Th3Mn (Cmcm), (041) surface; DFT-r2SCAN; E$_{vac}$ − E$_F$ 3.27 eV
hexagonal Ga$_2$Mg$_3$La (P6/mmm); DFT-r2SCAN; total magnetic moment per atom 0.00 μB per atom
hexagonal AgMgLa (P$\bar{6}$2m); DFT-r2SCAN; total magnetic moment per atom 0.00 μB per atom
trigonal InBiTe (P$\bar{3}$m1); r2SCAN+rVV10; modulus of elasticity in shear 13 GPa; modulus of elasticity 33 GPa
ilmenite-type CuVO3 (R-3), temperature: 300; Boltzmann equation in PBEsol; PBEsol-BTE ⟨κ$_{lat}$⟩ at 300 K 3.78 W/(m K); lattice thermal conductivity along the least conductive direction at 300 K (BTE, PBEsol) 2.43 W/(m K); lattice thermal conductivity anisotropy κ$_{max}$/κ$_{min}$ at 300 K (PBEsol, BTE) 1.83; phonon ⟨Γ/ω⟩ at 300 K (PBEsol, BTE) 4.09 %; relative contribution of phonon coherences to the lattice thermal conductivity at 300 K (BTE, PBEsol) 13.43 %
Sc4SiN3 (P63/mmc); DFT-r2SCAN; total magnetic moment per atom 0.00 μB per atom
tetragonal Sc$_2$GeO$_2$ (I4/mmm); r2SCAN+rVV10; D$_{calc}$ 4.13 g/cc; E$_{hull}$ (compound itself excluded from the hull) 251 meV per atom; cohesive energy per atom 6.24 eV atom⁻¹; density of states at the Fermi level 0.24 per eV per atom
tetragonal GaNi$_7$As$_2$ (I4/mmm), (118) surface plane; PET-MAD, on structures that it relaxed and DFT didn't (remark: on (118), nearest to Ni); H$_2$ dissociation barrier from the adsorbed state, with energies and relaxed structures from a machine-learned interatomic potential 0.20 eV; E$_{TS}$ for H$_2$ dissociation (relaxed and evaluated with an ML potential) -0.37 eV; co-adsorption energy of neighbouring H$_2$ fragments from a machine-learning interatomic potential at its own optimised geometries -0.53 eV
trigonal Ga$_2$Mg$_2$Se$_4$S (P$\bar{3}$m1); PBEsol, with the gap widened to HSE06's; high-frequency dielectric constant with the band gap corrected to the HSE06 value 6.2; static dielectric constant ε$_0$ with a scissor correction to the HSE06 gap 11.9
Cu2MgGeTe4 (I-42m); Boltzmann equation in the hybrid HSE06; proportion of lattice thermal conductivity due to interband phonon tunnelling at 300 K (Boltzmann transport, HSE06) 1.31 %; κ$_{ph}$ anisotropy ratio (max/min, 300 K, HSE06-BTE) 1.22; κ$_L$ along the lowest-κ direction at 300 K (HSE06, BTE) 4.92 W/(m K); mean ratio of phonon linewidth to phonon frequency at 300 K from the Boltzmann equation with HSE06 force constants 1.37 %; directionally averaged HSE06 κ$_L$ at 300 K 5.66 W/(m K)
trigonal Ti$_3$C$_2$ (P$\bar{3}$m1); DFT-r2SCAN; ΔH$_f$ -0.85 eV atom⁻¹
orthorhombic Co$_3$Y$_2$ (Cmce); r2SCAN+rVV10; modulus of elasticity in shear 36 GPa; modulus of elasticity 95 GPa
tetragonal BiLa$_2$O$_2$ (I4/mmm); DFT-PBEsol; modulus of elasticity in shear 33 GPa; modulus of elasticity 85 GPa
hexagonal CaB$_2$C$_6$ (P6/mmm); r2SCAN+rVV10; V/N 11.4 Å^3/atom
tetragonal Zn$_4$Ag$_5$Mg (P4/mmm); DFT-r2SCAN; incompressibility 97 GPa
tetragonal TaTi$_2$Ge$_2$ (P4/mbm), (201) surface plane; DFT-r2SCAN; surface energy per unit area 2.02 J m-2